Calculated properties

Within PBE0-D3(BJ)/SMD//B3LYP-D4, Si-Cl cleavage by OH⁻(aq) in Si(OH)3-Cl (extra explicit H2O: 3, etchant: 1 mol/L, pathway: direct, no adduct) (remark: this method missed its lab check) is found to have a ΔG of the reactant complex vs. separated reactants (25 °C) of -31.6 kJ mol⁻¹, a ΔG‡ relative to separated reactants (Si–O forming, Si–Cl breaking, 2 H transfers, 25 °C) of 14.2 kJ mol⁻¹ and a free energy of the product complex with respect to the isolated reactants at 25 °C of -116.9 kJ mol⁻¹.
An O atom (in H3OSi; bonded to H and Si; accepting an H bond from O, donating an H bond to O) of the adsorbed product of the step O-SiH2I* + H2O → O-SiH2(OH)* + HI (earlier: SiH2I2 binds at O-H and loses I as HI) on (101) face of alpha-cristobalite SiO2 carrying 4.9 hydroxyls per square nanometre as single silanols (surface concentration Γ = 0.61 nm⁻²) was studied in HSE06 ΔSCF on r2SCAN+rVV10 geometries (remark: its lab check passed, but had no case like this; the product may have lower forms), where its O 1s core-electron binding energy (CEBE) from the adsorbate-free substrate's vacuum level on a scale anchored to one measured line equals 538.39 eV and its ΔBE(O 1s) vs. the substrate peak equals 0.44 eV.
ring-closed C(CH2CH3)(SiI2)CHCHCHCH adsorbed on the silicon-terminated (111) face of NiSi2 was studied in RPBE//rev-vdW-DF2 (remark: the same calculation in rev-vdW-DF2 missed its lab check), where its formation energy relative to CH4(g), SiH4(g), HI(g) and H2(g) equals 7.25 eV.
Within LC-ωPBE-D3(BJ)/SMD//B3LYP-D4, the hydrolysis in liquid water of the Si–C linkage of a SiF3-CH3 cluster representing a low-dielectric-constant organosilicate (associative pathway in pure water, 2 extra explicit H2O) (remark: this method missed its lab check) is found to have a ΔG of the reactant complex vs. separated reactants (25 °C) of 28.0 kJ mol⁻¹, a ΔG of TS1 for Si-O bond formation at 25 °C with respect to the separate reactants of 35.6 kJ mol⁻¹, a ΔG(INT1, adduct) at 25 °C relative to separated reactants of 26.1 kJ mol⁻¹, a ΔG(separated reactants → TS2) at 25 °C (H transfer) of 49.4 kJ mol⁻¹, a Gibbs free energy of the second intermediate (adduct) relative to the separated reactants at 25 °C of 45.0 kJ mol⁻¹ and a Gibbs energy of the third transition state relative to the separated reactants (Si-C breaks and 2 H transfers, 25 °C) of 155.0 kJ/mol.
A chromium interstitial defect in beta-silicon nitride was studied in r2SCAN with HSE06 band edges (remark: a lower state may be missing; a charge may not be stable; the carriers may be the host's own; a further charge may be stable), where its most positive thermodynamically stable charge state equals 3 e.
Within PBE0-D3(BJ), gaseous GeHEt3 is found to have a dipole moment of 0.58 D, an E_HOMO of -7.57 eV, a computed HOMO–LUMO gap of 7.39 eV, a zero-point vibrational energy of 536.3 kJ mol⁻¹, a standard molar entropy at 298 K of 436 J/(mol K) and a strongest IR band position (harmonic) of 2076 1/cm.
Mo-doped 2H-WSe2 monolayer (free-standing) with Mo replacing W and a neighbouring adsorbed H atom was studied in HSE06 (remark: the same atoms are lower as another defect; such sites, shapes and spins missed their lab check), where its spin magnetic moment per supercell, charge state +1 equals 0.0 μ_B, its shortest Mo–H bond length, charge state +1 equals 1.76 Å, its q_Bader(Mo), charge state +1 equals 0.98 e, its shortest H–Mo bond length, charge state +1 equals 1.76 Å, its q_Bader(H), charge state +1 equals -0.05 e and its spin magnetic moment per supercell, charge state 0 equals 1 μ_B.
A hydrogen–vacancy defect pair (H_i–V_Si) in 4H-silicon carbide (4H polytype, charge 0, spin 3/2, on the hexagonal site of Si, about C3v symmetry, nucleus: C with 4 Si at 1.88 to 1.89 Å, 2.91 Å from the atom with the most spin, mean of 3 alike) was studied in DD-PBE0 on HSE06 geometries (remark: a state with opposed spins is lower; not HSE06's ground state), where its ¹³C isotropic hyperfine parameter a_iso equals 5.33 MHz, its ¹³C anisotropic hyperfine parameter b (A∥ = a + 2b) equals 1.66 MHz and its Voronoi atomic spin population ρ equals 0.044 electrons.
The reaction GaCH3(g) + H* → GaH(CH3)* (insertion in a surface bond) at a surface Ge atom next to Si on H-terminated Si(001)-(2×1) (cell area 2.36 nm²) was studied in r2SCAN+rVV10, where its d(Ga–Ge) of the new bond in the product equals 2.40 Å and its d(Ga–H) of the new bond in the product equals 1.56 Å.
A Si atom (bonded to 4 Si at 2.36 to 2.52 Å; 3.5 Å from the defect's centre; 8.5 Å into the Si from the interface) at a Si vacancy (charge 0; 6.7 Å into the Si from the interface) in a stack of SiO2 on Si(110) was studied in r2SCAN ΔSCF on HSE06 geometries (remark: atoms' shifts narrowly missed their lab check; one small model of the interface; the frozen core made Si's shifts 12% too large in test molecules), where its BE(Si 2p) − mean BE(Si 2p inside defect-free Si) equals 0.14 eV.
monoclinic β-Ga2O3 (C2/m) with 8.33% of the Ga atoms replaced by Al (3.2×10²¹ cm⁻³) (uncharged dopants in a regular array, each next to 6 oxygen atoms, r2SCAN lattice as before doping, mirror-only site symmetry, SOC ignored) was studied in LAK on r2SCAN geometries (remark: not checked against measurements; another form is close in energy, and other methods may prefer it), where its dopant scattering strength for electrons 1.74 eV from the band edge at scattering vector 0.87 Å⁻¹, as rms matrix element times cell volume equals 22 eV Å³.
An O atom (neighbours In at 2.08 Å (which has 5 O), In at 2.14 Å (6 O), In at 2.25 Å (6 O)) in a-InGaZnO (In:Ga:Zn = 10:1:1) (defect-free, melt-quenched sample 4, broadened by 1 eV, energy scale aligned to the experimental peak of ZnO) was studied in LAK with a full core hole on r2SCAN geometries (remark: such values missed their lab check; a learned potential made the glass), where its onset energy of the oxygen K-edge NEXAFS spectrum at the 0.25 Mb level equals 530.47 eV, its normalized first moment of the O K-edge XAS spectrum over 528–548 eV equals 538.27 eV, its location of the 1st of 2 maxima in the O K-edge absorption cross-section equals 532.1 eV and its O K-edge absorption peak energy (2nd of 2 peaks) equals 538.7 eV.